Calculated properties

MgCd2ZnO4 in R3m (+5.4% shear strain between [0001] and [11-20]) was studied in hybrid DFT (HSE06) (remark: without LO-TO splitting), where its top zone-centre optical mode equals 615 cm^-1.
LaScP2 in P4/mmm was studied in DFT-PBEsol (remark: without LO-TO splitting), where its top zone-centre optical mode equals 324 cm^-1.